Si(111), with one H on each top Si atom, then modified (added HCl: 2.6 per nm²), recoil ejection of H from the surface, kick along the outward normal to the H atom, which has 1 H-Si bond to the surface and lies 0.70 Å below the highest atom, 1.15 nm² cell at 0 K by HSE06 on r2SCAN geometries (remark: the same calculation in r2SCAN missed its lab check on differences between elements' cohesive energies) -> single-point removal energy of neutral H with no geometry optimization 3.59 eV